Computed values

| formula | method | remark | result |
|---|---|---|---|
| amorphous Zr67Si33 oxide | r²SCAN+rVV10 | a learned potential made the glass | average Born effective charge of O -2.25 e; average Born effective charge of Si 3.55 e; average Born effective charge of Zr 4.96 e |
| glassy Zn₀.₃₃Sn₀.₂₆In₀.₂₁Ga₀.₂Ox | r²SCAN+rVV10 | a learned potential made the glass | average Born effective charge of Ga 2.97 e; average Born effective charge of In 3.26 e; average Born effective charge of O -2.06 e; average Born effective charge of Sn 3.96 e; average Born effective charge of Zn 2.17 e |
| glassy Si₀.₅₄Ca₀.₂₇La₀.₁₉Ox | r²SCAN+rVV10 | a learned potential made the glass | average Born effective charge of Ca 2.40 e; average Born effective charge of La 3.92 e; average Born effective charge of O -1.88 e; average Born effective charge of Si 3.11 e |
| glassy Ge–Se (48 at.% Ge and 52 at.% Se) | r²SCAN+rVV10 | a learned potential made the glass | average Born effective charge of Ge 2.09 e; average Born effective charge of Se -1.92 e |
| amorphous Ta50Ti22Ge20Nb8 oxide | r²SCAN+rVV10 | a learned potential made the glass | average Born effective charge of Ge 3.96 e; average Born effective charge of Nb 6.14 e; average Born effective charge of O -2.35 e; average Born effective charge of Ta 6.13 e; average Born effective charge of Ti 4.86 e |
| glassy Si₀.₅₅P₀.₃K₀.₁₅Ox | r²SCAN+rVV10 | a learned potential made the glass; the cells have voids | average Born effective charge of K 1.20 e; average Born effective charge of O -1.54 e; average Born effective charge of P 3.30 e; average Born effective charge of Si 3.24 e |
| glassy indium gallium tin oxide (In₀.₆₆Ga₀.₂₄Sn₀.₁O₁.₅₅) | r²SCAN+rVV10 | a learned potential made the glass | average Born effective charge of Ga 3.02 e; average Born effective charge of In 3.27 e; average Born effective charge of O -2.12 e; average Born effective charge of Sn 4.03 e |
| glassy Bi₀.₅₃Pb₀.₂₈Al₀.₁₉Ox | r²SCAN+rVV10 | a learned potential made the glass | average Born effective charge of Al 2.79 e; average Born effective charge of Bi 3.76 e; average Born effective charge of O -2.44 e; average Born effective charge of Pb 2.82 e |
| amorphous Ge43As17Se40 | r²SCAN+rVV10 | a learned potential made the glass | average Born effective charge of As -0.45 e; average Born effective charge of Ge 1.93 e; average Born effective charge of Se -1.92 e |
| glassy Hf₀.₅₉Zr₀.₃₅Ba₀.₀₆Ox | r²SCAN+rVV10 | a learned potential made the glass | average Born effective charge of Ba 2.90 e; average Born effective charge of Hf 4.96 e; average Born effective charge of O -2.52 e; average Born effective charge of Zr 5.06 e |
| glassy zirconium silicon hafnium oxide (Si/(Zr+Si+Hf) = 0.31, Hf/(Zr+Si+Hf) = 0.06) | r²SCAN+rVV10 | a learned potential made the glass | average Born effective charge of Hf 4.85 e; average Born effective charge of O -2.25 e; average Born effective charge of Si 3.54 e; average Born effective charge of Zr 4.98 e |
| glassy germanium silicon oxide (Si/(Ge+Si) = 0.45) | r²SCAN+rVV10 | a learned potential made the glass; the cells have voids | average Born effective charge of Ge 3.20 e; average Born effective charge of O -1.62 e; average Born effective charge of Si 3.27 e |
| glassy Hf-La-Si-O-N (cation ratio Hf:La:Si = 74:17:9, N/(N+O) = 0.3) | r²SCAN+rVV10 | a learned potential made the glass | average Born effective charge of Hf 4.74 e; average Born effective charge of La 4.32 e; average Born effective charge of N -3.10 e; average Born effective charge of O -2.57 e; average Born effective charge of Si 3.38 e |
| glassy Si₀.₇₂Al₀.₂₈Ox | r²SCAN+rVV10 | a learned potential made the glass | average Born effective charge of Al 2.67 e; average Born effective charge of O -1.63 e; average Born effective charge of Si 3.18 e |
| glassy Si-Ba-B-O-N (cation ratio Si:Ba:B = 57:27:16, N/(N+O) = 0.55) | r²SCAN+rVV10 | a learned potential made the glass | average Born effective charge of B 1.77 e; average Born effective charge of Ba 2.67 e; average Born effective charge of N -2.25 e; average Born effective charge of O -1.95 e; average Born effective charge of Si 3.08 e |
| glassy Y₀.₅Zr₀.₅Ox | r²SCAN+rVV10 | a learned potential made the glass | average Born effective charge of O -2.51 e; average Born effective charge of Y 3.85 e; average Born effective charge of Zr 4.92 e |
| amorphous Hf54Si25Al21 oxynitride with 30% N | r²SCAN+rVV10 | a learned potential made the glass | average Born effective charge of Al 2.98 e; average Born effective charge of Hf 4.73 e; average Born effective charge of N -2.78 e; average Born effective charge of O -2.29 e; average Born effective charge of Si 3.37 e |
| glassy Si:H (34 at.% H, mass density 2.218 g cm⁻³) | r²SCAN+rVV10 | a learned potential made the glass | average Born effective charge of H -0.68 e; average Born effective charge of Si 0.35 e |
| amorphous Ta57Al43 oxide | r²SCAN+rVV10 | a learned potential made the glass | average Born effective charge of Al 3.18 e; average Born effective charge of O -2.19 e; average Born effective charge of Ta 5.55 e |
| amorphous In73Si14W13 oxide | r²SCAN+rVV10 | a learned potential made the glass | average Born effective charge of In 3.36 e; average Born effective charge of O -2.08 e; average Born effective charge of Si 3.38 e; average Born effective charge of W 5.66 e |
| glassy indium tin oxide (In₀.₆₅Sn₀.₃₅O₁.₆₇₅) | r²SCAN+rVV10 | a learned potential made the glass | average Born effective charge of In 3.29 e; average Born effective charge of O -2.12 e; average Born effective charge of Sn 4.04 e |
| glassy Al₀.₆₁Si₀.₂₅Ti₀.₁₄Ox | r²SCAN+rVV10 | a learned potential made the glass | average Born effective charge of Al 2.87 e; average Born effective charge of O -1.85 e; average Born effective charge of Si 3.30 e; average Born effective charge of Ti 4.05 e |
| glassy TiPbOx (Ti:Pb = 80:20) | r²SCAN+rVV10 | a learned potential made the glass | average Born effective charge of O -2.68 e; average Born effective charge of Pb 3.43 e; average Born effective charge of Ti 5.17 e |
| glassy Ge–Sb–Se (20 at.% Ge, 27 at.% Sb and 53 at.% Se) | r²SCAN+rVV10 | a learned potential made the glass | average Born effective charge of Ge 2.28 e; average Born effective charge of Sb 2.13 e; average Born effective charge of Se -1.93 e |